compound & symmetry & case & functional & remark & result \\
\hline
germanium & - & C$_{\mathrm{i}}$ center, in the lowest-lying minimum on its diffusion path & DFT (r2SCAN) & this method missed its lab check & algebraically smallest eigenvalue of P$_{ij}$, the elastic dipole tensor, in the 0 charge state (positive if the crystal expands) -3.6 eV; intermediate principal elastic dipole component, charge 0 (sign convention: positive = expansive) 6.8 eV; elastic dipole tensor, max. principal value (q = 0, > 0 for expansion) 14.6 eV \\
3C-silicon carbide & - & Ni$_{\mathrm{Si}}$ center, ground-state structure at each charge state q & DFT (r2SCAN) & not checked against measurements & algebraically smallest eigenvalue of P$_{ij}$, the elastic dipole tensor, in the 0 charge state (positive if the crystal expands) -2.6 eV; intermediate principal elastic dipole component, charge 0 (sign convention: positive = expansive) 4.5 eV; elastic dipole tensor, max. principal value (q = 0, > 0 for expansion) 4.5 eV \\
β-gallia & - & (Vac$_{\mathrm{Ga}}$ + Zr$_{\mathrm{Ga}}$) complex, in the lowest-lying minimum on its diffusion path & hybrid DFT (HSE06) & depends on the cell's size; a rival form or path lies close; not checked against measurements & minimum principal component of the elastic dipole tensor, charge state -2, Fermi level at the valence band maximum (positive for expansion) 2.8 eV; intermediate principal value of the force dipole tensor (elastic dipole, positive for dilation of the crystal) in the -2 charge state, E$_{F}$ at the valence band top 10.1 eV; P$_{1}$ in the -2 charge state for E$_{F}$ = E$_{v}$ (elastic dipole principal values ordered P$_{1}$ ≥ P$_{2}$ ≥ P$_{3}$, positive for dilatation of the crystal) 18.9 eV \\
CaF2 & Fm-3m & O on F's site next to a vacancy of Ca, in its lowest form at each charge & DD-r2SCAN & the supercell may bias an open shell's anisotropy; not checked against measurements & minimum principal component of the elastic dipole tensor, charge state -2, Fermi level at the valence band maximum (positive for expansion) 11.3 eV; intermediate principal value of the force dipole tensor (elastic dipole, positive for dilation of the crystal) in the -2 charge state, E$_{F}$ at the valence band top 11.6 eV; P$_{1}$ in the -2 charge state for E$_{F}$ = E$_{v}$ (elastic dipole principal values ordered P$_{1}$ ≥ P$_{2}$ ≥ P$_{3}$, positive for dilatation of the crystal) 11.6 eV \\
zinc-blende GaP & F-43m & O on P's site, in its lowest form at each charge & DD-r2SCAN & not checked against measurements & minimum principal component of the elastic dipole tensor, charge state +1, Fermi level at the valence band maximum (positive for expansion) -9.0 eV; intermediate principal value of the force dipole tensor (elastic dipole, positive for dilation of the crystal) in the +1 charge state, E$_{F}$ at the valence band top -9.0 eV; P$_{1}$ in the +1 charge state for E$_{F}$ = E$_{v}$ (elastic dipole principal values ordered P$_{1}$ ≥ P$_{2}$ ≥ P$_{3}$, positive for dilatation of the crystal) 0.6 eV \\
zinc(II) oxide & - & Mn$_{\mathrm{i}}$ center, in the lowest-lying minimum on its diffusion path & hybrid DFT (HSE06) & a rival form or path lies close; the supercell may bias an open shell's anisotropy; not checked against measurements & minimum principal component of the elastic dipole tensor, charge state +2, Fermi level at the valence band maximum (positive for expansion) 14.2 eV; intermediate principal value of the force dipole tensor (elastic dipole, positive for dilation of the crystal) in the +2 charge state, E$_{F}$ at the valence band top 16.5 eV; P$_{1}$ in the +2 charge state for E$_{F}$ = E$_{v}$ (elastic dipole principal values ordered P$_{1}$ ≥ P$_{2}$ ≥ P$_{3}$, positive for dilatation of the crystal) 18.1 eV \\
cubic yttrium(III) oxide & Ia-3, No. 206 & (H$_{\mathrm{i}}$ + H$_{\mathrm{i}}$) complex, ground-state structure at each charge state q & DD-r2SCAN & the pair may not be bound; not checked against measurements & minimum principal component of the elastic dipole tensor, charge state +2, Fermi level at the valence band maximum (positive for expansion) 3.3 eV; intermediate principal value of the force dipole tensor (elastic dipole, positive for dilation of the crystal) in the +2 charge state, E$_{F}$ at the valence band top 4.7 eV; P$_{1}$ in the +2 charge state for E$_{F}$ = E$_{v}$ (elastic dipole principal values ordered P$_{1}$ ≥ P$_{2}$ ≥ P$_{3}$, positive for dilatation of the crystal) 8.3 eV \\
gallium(III) nitride & - & Ge$_{\mathrm{N}}$ center, ground-state structure at each charge state q & DFT (r2SCAN) & not checked against measurements & minimum principal component of the elastic dipole tensor, charge state +1, Fermi level at the valence band maximum (positive for expansion) 19.8 eV; intermediate principal value of the force dipole tensor (elastic dipole, positive for dilation of the crystal) in the +1 charge state, E$_{F}$ at the valence band top 19.8 eV; P$_{1}$ in the +1 charge state for E$_{F}$ = E$_{v}$ (elastic dipole principal values ordered P$_{1}$ ≥ P$_{2}$ ≥ P$_{3}$, positive for dilatation of the crystal) 26.4 eV \\
β-silicon nitride & - & Y$_{\mathrm{Si}}$ center, ground-state structure at each charge state q & hybrid DFT (HSE06) & the supercell may bias an open shell's anisotropy; not checked against measurements & minimum principal component of the elastic dipole tensor, charge state +1, Fermi level at the valence band maximum (positive for expansion) 2.4 eV; intermediate principal value of the force dipole tensor (elastic dipole, positive for dilation of the crystal) in the +1 charge state, E$_{F}$ at the valence band top 3.7 eV; P$_{1}$ in the +1 charge state for E$_{F}$ = E$_{v}$ (elastic dipole principal values ordered P$_{1}$ ≥ P$_{2}$ ≥ P$_{3}$, positive for dilatation of the crystal) 31.9 eV \\
ordered Hf$_{0.5}$Zr$_{0.5}$O$_{2}$ & Pc, No. 7 & (H$_{\mathrm{i}}$ + C$_{\mathrm{O}}$) complex, ordered alloy, ground-state structure in each charge state & DFT (r2SCAN) & not checked against measurements & minimum principal component of the elastic dipole tensor, charge state -1, Fermi level at the valence band maximum (positive for expansion) 5.9 eV; intermediate principal value of the force dipole tensor (elastic dipole, positive for dilation of the crystal) in the -1 charge state, E$_{F}$ at the valence band top 10.2 eV; P$_{1}$ in the -1 charge state for E$_{F}$ = E$_{v}$ (elastic dipole principal values ordered P$_{1}$ ≥ P$_{2}$ ≥ P$_{3}$, positive for dilatation of the crystal) 13.6 eV \\
sinoite (disilicon dinitride oxide) & - & Ti$_{\mathrm{i}}$ center, in the lowest-lying minimum on its diffusion path & DFT-PBEsol & a rival form or path lies close; the supercell may bias an open shell's anisotropy; not checked against measurements & minimum principal component of the elastic dipole tensor, charge state +2, Fermi level at the valence band maximum (positive for expansion) -12.2 eV; intermediate principal value of the force dipole tensor (elastic dipole, positive for dilation of the crystal) in the +2 charge state, E$_{F}$ at the valence band top -6.9 eV; P$_{1}$ in the +2 charge state for E$_{F}$ = E$_{v}$ (elastic dipole principal values ordered P$_{1}$ ≥ P$_{2}$ ≥ P$_{3}$, positive for dilatation of the crystal) -2.4 eV \\
hafnium orthosilicate & I4$_{1}$/amd, No. 141 & Y$_{\mathrm{Hf}}$ center, ground-state structure at each charge state q & HSEsol & not checked against measurements & minimum principal component of the elastic dipole tensor, charge state -1, Fermi level at the valence band maximum (positive for expansion) 13.1 eV; intermediate principal value of the force dipole tensor (elastic dipole, positive for dilation of the crystal) in the -1 charge state, E$_{F}$ at the valence band top 13.1 eV; P$_{1}$ in the -1 charge state for E$_{F}$ = E$_{v}$ (elastic dipole principal values ordered P$_{1}$ ≥ P$_{2}$ ≥ P$_{3}$, positive for dilatation of the crystal) 13.5 eV \\
monoclinic hafnium dioxide & P2$_{1}$/c, No. 14 & Rh$_{\mathrm{Hf}}$ center, ground-state structure at each charge state q & DD-r2SCAN & not checked against measurements & minimum principal component of the elastic dipole tensor, charge state -1, Fermi level at the valence band maximum (positive for expansion) -8.2 eV; intermediate principal value of the force dipole tensor (elastic dipole, positive for dilation of the crystal) in the -1 charge state, E$_{F}$ at the valence band top 0.7 eV; P$_{1}$ in the -1 charge state for E$_{F}$ = E$_{v}$ (elastic dipole principal values ordered P$_{1}$ ≥ P$_{2}$ ≥ P$_{3}$, positive for dilatation of the crystal) 5.8 eV \\
IGZO & P2/m, No. 10 & (Zn$_{\mathrm{Ga}}$ + Zn$_{\mathrm{Ga}}$) complex, cation-ordered structure, lowest-energy configuration for each charge state & hybrid DFT (HSE06) & the supercell may bias an open shell's anisotropy; not checked against measurements & minimum principal component of the elastic dipole tensor, charge state -1, Fermi level at the valence band maximum (positive for expansion) 4.5 eV; intermediate principal value of the force dipole tensor (elastic dipole, positive for dilation of the crystal) in the -1 charge state, E$_{F}$ at the valence band top 6.3 eV; P$_{1}$ in the -1 charge state for E$_{F}$ = E$_{v}$ (elastic dipole principal values ordered P$_{1}$ ≥ P$_{2}$ ≥ P$_{3}$, positive for dilatation of the crystal) 10.8 eV \\
zinc-blende Si$_{0.5}$Ge$_{0.5}$ & - & Rh$_{\mathrm{Si}}$ center, ordered alloy, ground-state structure in each charge state & DFT (r2SCAN) & the same atoms are lower as another defect; not checked against measurements & algebraically smallest eigenvalue of P$_{ij}$, the elastic dipole tensor, in the 0 charge state (positive if the crystal expands) -3.7 eV; intermediate principal elastic dipole component, charge 0 (sign convention: positive = expansive) -2.8 eV; elastic dipole tensor, max. principal value (q = 0, > 0 for expansion) 4.9 eV \\
C-type scandium(III) oxide & - & F$_{\mathrm{O}}$ center, ground-state structure at each charge state q & DD-r2SCAN & not checked against measurements & minimum principal component of the elastic dipole tensor, charge state -1, Fermi level at the valence band maximum (positive for expansion) 5.8 eV; intermediate principal value of the force dipole tensor (elastic dipole, positive for dilation of the crystal) in the -1 charge state, E$_{F}$ at the valence band top 8.6 eV; P$_{1}$ in the -1 charge state for E$_{F}$ = E$_{v}$ (elastic dipole principal values ordered P$_{1}$ ≥ P$_{2}$ ≥ P$_{3}$, positive for dilatation of the crystal) 10.3 eV \\